Crystal  Space group  Theory  Result
Li5GaGe2O8  P21  r²SCAN + spin-orbit coupling  spin splitting ΔE_VB 0.00 meV; SOC-induced conduction-band spin splitting 0.00 meV
AgBSe2  P21  r²SCAN + spin-orbit coupling  spin splitting ΔE_VB 36 meV; valence-band spin-splitting coefficient α 0.26 eV Å; SOC-induced conduction-band spin splitting 14 meV
Na2(BrO3)(ClO3)  P21  r²SCAN + spin-orbit coupling  spin splitting ΔE_VB 1 meV; SOC-induced conduction-band spin splitting 74 meV
NaTaTeO6  P-31c  r²SCAN + spin-orbit coupling  spin splitting ΔE_VB 0.00 meV; valence-band spin-splitting coefficient α 0.00 eV Å; SOC-induced conduction-band spin splitting 0.00 meV; spin-splitting coefficient α for conduction electrons 0.00 eV Å
C10H4Br4N2  P-1  r²SCAN + spin-orbit coupling  spin splitting ΔE_VB 0.00 meV; valence-band spin-splitting coefficient α 0.00 eV Å; SOC-induced conduction-band spin splitting 0.00 meV; spin-splitting coefficient α for conduction electrons 0.00 eV Å
Rb3Mg2I2Br5  I4/mmm  r²SCAN + spin-orbit coupling  spin splitting ΔE_VB 0.00 meV; valence-band spin-splitting coefficient α 0.00 eV Å; SOC-induced conduction-band spin splitting 0.00 meV; spin-splitting coefficient α for conduction electrons 0.00 eV Å
RbK3Au2As2  Pm  r²SCAN + spin-orbit coupling  spin splitting ΔE_VB 0.00 meV; SOC-induced conduction-band spin splitting 0.00 meV; spin-splitting coefficient α for conduction electrons 0.25 eV Å
C6H16GeI2P2  P-1  r²SCAN + spin-orbit coupling  spin splitting ΔE_VB 0.00 meV; valence-band spin-splitting coefficient α 0.00 eV Å; SOC-induced conduction-band spin splitting 0.00 meV; spin-splitting coefficient α for conduction electrons 0.00 eV Å
K2Li2HfSe4  C2/m  r²SCAN + spin-orbit coupling  spin splitting ΔE_VB 0.00 meV; valence-band spin-splitting coefficient α 0.00 eV Å; SOC-induced conduction-band spin splitting 0.00 meV; spin-splitting coefficient α for conduction electrons 0.00 eV Å
C10H15N3O5  P21  r²SCAN + spin-orbit coupling  spin splitting ΔE_VB 0.00 meV; SOC-induced conduction-band spin splitting 0.00 meV
Sr2SnTe3  Immm  r²SCAN + spin-orbit coupling  spin splitting ΔE_VB 0.00 meV; valence-band spin-splitting coefficient α 0.00 eV Å; SOC-induced conduction-band spin splitting 0.00 meV; spin-splitting coefficient α for conduction electrons 0.00 eV Å
C10H16O5  P1  r²SCAN + spin-orbit coupling  spin splitting ΔE_VB 1 meV; SOC-induced conduction-band spin splitting 0.00 meV
Rb2CaPbCl6  P21/c  r²SCAN + spin-orbit coupling  spin splitting ΔE_VB 0.00 meV; valence-band spin-splitting coefficient α 0.00 eV Å; SOC-induced conduction-band spin splitting 0.00 meV; spin-splitting coefficient α for conduction electrons 0.00 eV Å
C30H34  P-1  r²SCAN + spin-orbit coupling  spin splitting ΔE_VB 0.00 meV; valence-band spin-splitting coefficient α 0.00 eV Å; SOC-induced conduction-band spin splitting 0.00 meV; spin-splitting coefficient α for conduction electrons 0.00 eV Å
C12H8Ag2FeN8  C2/c  r²SCAN + spin-orbit coupling  spin splitting ΔE_VB 0.00 meV; valence-band spin-splitting coefficient α 0.00 eV Å; SOC-induced conduction-band spin splitting 0.00 meV; spin-splitting coefficient α for conduction electrons 0.00 eV Å
RuTeSe  P21/c  r²SCAN + spin-orbit coupling  spin splitting ΔE_VB 0.00 meV; valence-band spin-splitting coefficient α 0.00 eV Å; SOC-induced conduction-band spin splitting 0.00 meV; spin-splitting coefficient α for conduction electrons 0.00 eV Å
KTlCaCl4  I4mm  r²SCAN + spin-orbit coupling  spin splitting ΔE_VB 22 meV; SOC-induced conduction-band spin splitting 59 meV; spin-splitting coefficient α for conduction electrons 0.37 eV Å
C20H10La2O18  P-1  r²SCAN + spin-orbit coupling  spin splitting ΔE_VB 0.00 meV; valence-band spin-splitting coefficient α 0.00 eV Å; SOC-induced conduction-band spin splitting 0.00 meV; spin-splitting coefficient α for conduction electrons 0.00 eV Å
LaWBO6  P21  r²SCAN + spin-orbit coupling  spin splitting ΔE_VB 0.00 meV; valence-band spin-splitting coefficient α 0.09 eV Å; SOC-induced conduction-band spin splitting 19 meV
Cs5CuO2Se  P4/mmm  r²SCAN + spin-orbit coupling  spin splitting ΔE_VB 0.00 meV; valence-band spin-splitting coefficient α 0.00 eV Å; SOC-induced conduction-band spin splitting 0.00 meV; spin-splitting coefficient α for conduction electrons 0.00 eV Å
LiVTe3O12  P2  r²SCAN + spin-orbit coupling  spin splitting ΔE_VB 0.00 meV; SOC-induced conduction-band spin splitting 0.00 meV
Ca2SnS3  Immm  r²SCAN + spin-orbit coupling  spin splitting ΔE_VB 0.00 meV; valence-band spin-splitting coefficient α 0.00 eV Å; SOC-induced conduction-band spin splitting 0.00 meV; spin-splitting coefficient α for conduction electrons 0.00 eV Å
SbBO3  Cc  r²SCAN + spin-orbit coupling  spin splitting ΔE_VB 6 meV; SOC-induced conduction-band spin splitting 140 meV
Rb2NaTlF6  Fm-3m  r²SCAN + spin-orbit coupling  spin splitting ΔE_VB 0.00 meV; valence-band spin-splitting coefficient α 0.00 eV Å; SOC-induced conduction-band spin splitting 0.00 meV; spin-splitting coefficient α for conduction electrons 0.00 eV Å